Computed values

NaInI2O6 (space group Pc), (001) biaxial strain, ε∥ = +1.5%, ε⊥ = 0
functional: GGA-PBEsol
average nearest-neighbour interatomic distance: 1.925 Å
shortest In–neighbor distance in the first coordination shell: 1.941 Å
first-shell In bond distance (max.): 2.207 Å

EuAl2Si2 (space group P-3m1), +1.5% uniaxial strain along [0001], other dimensions held
functional: GGA-PBE
average nearest-neighbour interatomic distance: 2.634 Å
shortest Al–neighbor distance in the first coordination shell: 2.525 Å
first-shell Al bond distance (max.): 2.601 Å

RhPtAl2 (space group C2/m), constrained to the RhCuAl2 lattice
functional: GGA-PBEsol
average nearest-neighbour interatomic distance: 2.562 Å
average Pt-site bond length (12 nearest neighbors): 2.685 Å

ordered In0.5Ga0.5P (space group P3m1), uniaxially strained by -3% along [1-100], zero transverse strain
functional: GGA-PBE
average nearest-neighbour interatomic distance: 2.427 Å
shortest Ga–neighbor distance in the first coordination shell: 2.363 Å
first-shell Ga bond distance (max.): 2.433 Å

GeTa2C2Sn (space group P3m1), +1% biaxial strain in the (0001) plane, other dimensions held
functional: DFT-LDA
average nearest-neighbour interatomic distance: 2.166 Å
shortest C–neighbor distance in the first coordination shell: 2.031 Å
first-shell C bond distance (max.): 2.132 Å

ordered Hf0.25Ti0.75Si (space group Pm), (001) biaxial strain, ε∥ = +2%, ε⊥ = 0
functional: GGA-PBEsol
average nearest-neighbour interatomic distance: 2.530 Å
shortest Ti–neighbor distance in the first coordination shell: 2.578 Å
first-shell Ti bond distance (max.): 2.832 Å

ordered LiTa0.5Nb0.5O3 (space group R3), uniaxially strained by +3.6% along [0001], zero transverse strain
functional: GGA-PBEsol
average nearest-neighbour interatomic distance: 1.937 Å
shortest Ta–neighbor distance in the first coordination shell: 1.905 Å
first-shell Ta bond distance (max.): 2.116 Å

2H-AgGaO2 (space group P63/mmc), -3.6% biaxial strain in the (0001) plane, other dimensions held
functional: GGA-PBE
average nearest-neighbour interatomic distance: 2.011 Å
shortest Ag–neighbor distance in the first coordination shell: 2.093 Å
first-shell Ag bond distance (max.): 2.093 Å

W3VS5Se3 (space group P3m1), (0001) biaxial strain, ε∥ = +3%, ε⊥ = 0
functional: rev-vdW-DF2
average nearest-neighbour interatomic distance: 2.467 Å
shortest V–neighbor distance in the first coordination shell: 2.366 Å
first-shell V bond distance (max.): 2.522 Å

TaZrSe4 (space group P2/m), constrained to the TaPtSe4 lattice
functional: PBE+D3(BJ)
average nearest-neighbour interatomic distance: 2.611 Å
average Zr-site bond length (6 nearest neighbors): 2.666 Å

BiSbTe3, sheet, +0.75% biaxial strain in its plane
functional: GGA-PBEsol
average nearest-neighbour interatomic distance: 3.029 Å
thickness excluding van der Waals radii: 7.410 Å
shortest Bi–neighbor distance in the first coordination shell: 3.049 Å
first-shell Bi bond distance (max.): 3.212 Å

NbWCN (space group P3m1), (0001) biaxial strain, ε∥ = +2.25%, ε⊥ = 0
functional: GGA-PBE
average nearest-neighbour interatomic distance: 2.232 Å
shortest Nb–neighbor distance in the first coordination shell: 2.299 Å
first-shell Nb bond distance (max.): 2.303 Å

Hf3TiSi8 (space group C222), +3% biaxial strain in the (001) plane, other dimensions held
functional: GGA-PBE
average nearest-neighbour interatomic distance: 2.665 Å
shortest Hf–neighbor distance in the first coordination shell: 2.720 Å
first-shell Hf bond distance (max.): 3.400 Å

ordered InTe0.5Se0.375S0.125, sheet, isotropic in-plane strain of +3%
functional: GGA-PBEsol
average nearest-neighbour interatomic distance: 2.728 Å
thickness excluding van der Waals radii: 5.336 Å
shortest In–neighbor distance in the first coordination shell: 2.603 Å
first-shell In bond distance (max.): 2.829 Å

SrGa2H2 (space group P-3m1), constrained to the BaGa2H2 lattice
functional: GGA-PBEsol
average nearest-neighbour interatomic distance: 1.892 Å
average Sr-site bond length (6 nearest neighbors): 2.640 Å

PbGeH8 (space group Amm2), on the lattice of PbSnH8
functional: rev-vdW-DF2
average nearest-neighbour interatomic distance: 1.209 Å
average distance from the Ge site to its first coordination shell: 3.013 Å

ScZnInO4 (space group R3m), (0001) biaxial strain, ε∥ = +2%, ε⊥ = 0
functional: GGA-PBE
average nearest-neighbour interatomic distance: 2.082 Å
shortest Zn–neighbor distance in the first coordination shell: 2.013 Å
first-shell Zn bond distance (max.): 2.099 Å

AlTaO4 (aluminum tantalate) (space group Cmc2_1), under +4.5% shear between [001] and [010]
functional: r²SCAN
average nearest-neighbour interatomic distance: 1.835 Å
shortest Al–neighbor distance in the first coordination shell: 1.781 Å
first-shell Al bond distance (max.): 1.965 Å

ordered GeSb2Se1.5Te2.5 (space group R3m), (0001) biaxial strain, ε∥ = +2.25%, ε⊥ = 0
functional: rev-vdW-DF2
average nearest-neighbour interatomic distance: 2.948 Å
shortest Ge–neighbor distance in the first coordination shell: 2.743 Å
first-shell Ge bond distance (max.): 2.861 Å

CoIr2 (space group P-3m1), +3% biaxial strain in the (0001) plane, other dimensions held
functional: GGA-PBEsol
average nearest-neighbour interatomic distance: 2.593 Å
shortest Co–neighbor distance in the first coordination shell: 2.593 Å
first-shell Co bond distance (max.): 2.743 Å

ordered Ge0.125Si0.875C (space group R3m), (0001) biaxial strain, ε∥ = +1.6%, ε⊥ = 0
functional: r²SCAN
average nearest-neighbour interatomic distance: 1.899 Å
shortest Si–neighbor distance in the first coordination shell: 1.889 Å
first-shell Si bond distance (max.): 1.921 Å

Ir2PtNiSi4 (space group Pm), (100) biaxial strain, ε∥ = +2.4%, ε⊥ = 0
functional: GGA-PBEsol
average nearest-neighbour interatomic distance: 2.408 Å
shortest Pt–neighbor distance in the first coordination shell: 2.417 Å
first-shell Pt bond distance (max.): 3.077 Å

Ru3Al (space group Fm-3m), constrained to the Cu3Al lattice
functional: DFT-LDA
average nearest-neighbour interatomic distance: 2.473 Å
average Ru-site bond length (8 nearest neighbors): 2.473 Å

CdZrNi2In (space group Cmmm), uniaxially strained by +1% along [001], zero transverse strain
functional: GGA-PBEsol
average nearest-neighbour interatomic distance: 2.578 Å
shortest Cd–neighbor distance in the first coordination shell: 2.712 Å
first-shell Cd bond distance (max.): 2.736 Å